First-principles data

- AsIn6N5 (R3): DFT-PBE (remark: doubtful: it includes the strain energy of another functional's geometry) formation energy from the elements 0.05 eV/atom
- MgZn3Ge2Si2N8 (P1): PET-OMat-S (machine-learned potential) formation energy from the elements -0.64 eV/atom
- As2Ga6In6PSb9 (P1): DFT-r2SCAN formation energy from the elements -0.25 eV/atom
- stishovite (SiO2) (P42/mnm): r2SCAN+D4 (remark: doubtful: it includes the strain energy of another functional's geometry) formation energy from the elements -2.98 eV/atom [experiment: formation enthalpy = -874.4 kJ/mol (stishovite, 298 K)]